Calculated properties

| formula | case | theory | remark | length of the I–H bond [Å] | adsorbate–surface I–Ru bond length [Å] | height relative to the topmost heavy atom of the surface before adsorption [Å] |
|---|---|---|---|---|---|---|
| Ru(0001), with a quarter layer of O in hcp hollows (2×2) | I atom (bonded to H, and to Ru of the surface) of intact adsorbed HI, coverage 0.99 per nm² | r2SCAN+rVV10 | at best metastable, as a reacted form is lower | 1.64 | 2.72 | 1.5 |